Simulation summary

VSb3O7 [P-1]; r2SCAN+rVV10; net magnetization: 0.00 μ_B/atom
TiSnO₄ [P4̄2₁m, tetragonal]; r2SCAN; net magnetization: 0.00 μ_B/atom
Ti₈C₂N₃ [R3̄m, rhombohedral]; r2SCAN; net magnetization: 0.00 μ_B/atom
Li₂ZrWO₆ [R3, rhombohedral]; r2SCAN; net magnetization: 0.00 μ_B/atom